Calculated properties

crystal & case & functional & remark & substitution energy [eV] \\
\hline
orthorhombic palladium disulfide & Br incorporated on the S sublattice (Br$_{S}$), 1 in every 16 substituted & SevenNet-l3i5 (machine-learned potential) & doubtful: it includes the strain energy of another functional's geometry & 0.6 \\